First-principles data

Formula  System  Theory  Remark  Result
free-standing (112) slab of tetragonal (P42/nmc) HfO₂ with 8 cation layers  hkl for a 3.6 × 3.6 × 5.2 Å cell, ε_biax = -1.5%, bare  r2SCAN+rVV10  the same calculation in HSE06 missed its lab check; it may have no barrier to the lower form; only metastable; the k-mesh can miss a band edge  ionisation energy from the bulk band edge (mean of both faces) 7.32 eV
free-standing (010) slab of polar orthorhombic (Pca21) Hf₀.₅Zr₀.₅O₂ with 2 cation layers  polar axis along c, alternating Hf and Zr planes, 2 H₂O adsorbed per 27 Å² surface cell on each side  one-shot HSE06 on r2SCAN+rVV10 orbitals and geometries  not checked against measurements; sensitive to the arrangement of H; the k-mesh can miss a band edge  ionisation energy (mean of both faces) 8.01 eV; electron affinity referenced to the mean vacuum level of the two surfaces 1.56 eV; calculated band-gap energy (counting any surface states) 6.45 eV
free-standing (001) slab of polar orthorhombic (Pca21) ZrO₂ with 3 cation layers  polar axis [001], no adsorbates, faces labeled by the initial (as-cut) polarization direction  one-shot HSE06 on r2SCAN+rVV10 orbitals and geometries  not checked against measurements; the film left that phase as it relaxed, and what it became depends on the search; the k-mesh can miss a band edge  ionization energy (IE) of the surface toward which the polarization points 8.22 eV; ionization potential of the negatively polarized surface 8.23 eV; P+ surface electron affinity 2.76 eV; E_vac − E_CBM at the negative polar face 2.78 eV; calculated band-gap energy (counting any surface states) 5.46 eV